Simulation summary

At the PBE+D3(BJ) level, SnSSe (P3m1, trigonal) shows a bulk modulus of 34 GPa.
At the MACE-MPA-0 (machine-learned potential) level, CoMnOsSi (F-43m, cubic) shows a bulk modulus of 219 GPa.
At the PET-OMat-S+D3(BJ) (machine-learned potential) level, Al4TeSe2S (P3m1) shows a bulk modulus of 29 GPa.
According to PBE, WNiF6 (R-3, rhombohedral) (remark: doubtful) has a bulk modulus of 54 GPa.
According to PBEsol, Cd4SeSTe2 (P2/m, monoclinic) has a bulk modulus of 65 GPa.
According to LDA, Cs4SnS4 (P-43m) has a bulk modulus of 25 GPa.
As measured, HfN (Fm-3m) has a bulk modulus of 260 GPa. According to CHGNet 0.3.0 (machine-learned potential), delta-hafnium nitride has a bulk modulus of 248 GPa.
In the lab, Nb (Im-3m) shows a bulk modulus of 170.3 GPa (bcc). According to PBE, body-centered cubic niobium has a bulk modulus of 172 GPa.